DFT results

Crystal & Symmetry & System & Functional & Remark & Result \\
\hline
4H-carborundum & - & Si-site Sc complexed with Si-site Be (Sc$_{\mathrm{Si}}$–Be$_{\mathrm{Si}}$) & r2SCAN meta-GGA & Be_Si–Sc_Si can rearrange into a lower defect & minimum computed energy of the pair at 4.36 Å relative to the pair at its shortest separation (total charge -3) -0.25 eV \\
elemental silicon & - & Sb on a lattice site complexed with Bi on a lattice site (Sb$_{\mathrm{Si}}$–Bi$_{\mathrm{Si}}$) & r2SCAN meta-GGA & - & minimum computed energy of the pair at 3.85 Å relative to the pair at its shortest separation (total charge +2) -0.13 eV; minimum computed energy of the pair at 4.52 Å relative to the pair at its shortest separation (total charge +2) -0.22 eV; minimum computed energy of the pair at 5.45 Å relative to the pair at its shortest separation (total charge +2) -0.24 eV \\
zinc(II) selenide & - & Se-site Cl complexed with Se-site Cl (Cl$_{\mathrm{Se}}$–Cl$_{\mathrm{Se}}$) & r2SCAN meta-GGA & - & minimum computed energy of the pair at 5.67 Å relative to the pair at its shortest separation (total charge +2) -0.10 eV \\
monoclinic hafnium dioxide & - & Hf-site La complexed with Hf-site Ba (La$_{\mathrm{Hf}}$–Ba$_{\mathrm{Hf}}$) & r2SCAN meta-GGA & - & minimum computed energy of the pair at 4.54 Å relative to the pair at its shortest separation (total charge -3) 0.07 eV \\
aluminium nitride & - & N-site S complexed with N-site O (S$_{\mathrm{N}}$–O$_{\mathrm{N}}$) & r2SCAN meta-GGA & - & minimum computed energy of the pair at 4.37 Å relative to the pair at its shortest separation (total charge +2) -0.11 eV \\
gallium(III) nitride & - & Ga-site Ge complexed with Ga-site Ge (Ge$_{\mathrm{Ga}}$–Ge$_{\mathrm{Ga}}$) & r2SCAN meta-GGA & - & minimum computed energy of the pair at 4.5 Å relative to the pair at its shortest separation (total charge +2) -0.20 eV \\
magnesia & - & Mg monovacancy complexed with Mg-site Na (V$_{\mathrm{Mg}}$–Na$_{\mathrm{Mg}}$) & r2SCAN meta-GGA & - & minimum computed energy of the pair at 4.21 Å relative to the pair at its shortest separation (total charge -3) 0.04 eV \\
2H-molybdenum(IV) sulfide & - & Mo-site Nb complexed with S-site N (Nb$_{\mathrm{Mo}}$–N$_{\mathrm{S}}$) & r2SCAN meta-GGA & - & minimum computed energy of the pair at 3.98 Å relative to the pair at its shortest separation (total charge -2) -0.11 eV; minimum computed energy of the pair at 4.61 Å relative to the pair at its shortest separation (total charge -2) -0.40 eV; minimum computed energy of the pair at 5.08 Å relative to the pair at its shortest separation (total charge -2) -0.11 eV \\
rutile stannic oxide & - & Sn monovacancy complexed with Sn-site Nb (V$_{\mathrm{Sn}}$–Nb$_{\mathrm{Sn}}$) & r2SCAN meta-GGA & Nb_Sn–v_Sn can rearrange into a lower defect & minimum computed energy of the pair at 4.76 Å relative to the pair at its shortest separation (total charge -3) 2.02 eV \\
bixbyite indium sesquioxide & Ia$\bar{3}$ & In-site Zn complexed with In-site W (Zn$_{\mathrm{In}}$–W$_{\mathrm{In}}$) & r2SCAN meta-GGA & - & minimum computed energy of the pair at 5.08 Å relative to the pair at its shortest separation (total charge +2) 0.64 eV; minimum computed energy of the pair at 5.13 Å relative to the pair at its shortest separation (total charge +2) 0.59 eV \\
cadmium(II) telluride & - & Cd-site Ga complexed with Te-site As (Ga$_{\mathrm{Cd}}$–As$_{\mathrm{Te}}$) & r2SCAN meta-GGA & - & minimum computed energy of the pair at 5.44 Å relative to the pair at its shortest separation (total charge 0) 0.37 eV \\
indium(III) phosphide & - & In-site Sn complexed with P-site Se (Sn$_{\mathrm{In}}$–Se$_{\mathrm{P}}$) & r2SCAN meta-GGA & - & minimum computed energy of the pair at 4.9 Å relative to the pair at its shortest separation (total charge +2) -0.29 eV \\
diamond-cubic Ge & Fd-3m & B on Ge's site next to C on Ge's site & r2SCAN meta-GGA & - & minimum computed energy of the pair at 4.01 Å relative to the pair at its shortest separation (total charge -1) -0.27 eV; minimum computed energy of the pair at 4.71 Å relative to the pair at its shortest separation (total charge -1) -0.45 eV; minimum computed energy of the pair at 5.68 Å relative to the pair at its shortest separation (total charge -1) -0.41 eV \\
C-type yttrium(III) oxide & - & O-site N complexed with Y-site Ca (N$_{\mathrm{O}}$–Ca$_{\mathrm{Y}}$) & r2SCAN meta-GGA & - & minimum computed energy of the pair at 4.19 Å relative to the pair at its shortest separation (total charge -2) -0.35 eV; minimum computed energy of the pair at 4.33 Å relative to the pair at its shortest separation (total charge -2) -0.31 eV; minimum computed energy of the pair at 4.72 Å relative to the pair at its shortest separation (total charge -2) -0.32 eV \\
gallium(III) arsenide & - & Ga monovacancy complexed with As-site N (V$_{\mathrm{Ga}}$–N$_{\mathrm{As}}$) & r2SCAN meta-GGA & - & minimum computed energy of the pair at 4.7 Å relative to the pair at its shortest separation (total charge -3) 0.54 eV \\
rhombohedral lanthanum aluminum oxide & - & Al monovacancy complexed with Al-site Hf (V$_{\mathrm{Al}}$–Hf$_{\mathrm{Al}}$) & r2SCAN meta-GGA & - & minimum computed energy of the pair at 5.36 Å relative to the pair at its shortest separation (total charge -2) -0.25 eV; minimum computed energy of the pair at 5.37 Å relative to the pair at its shortest separation (total charge -2) -0.26 eV \\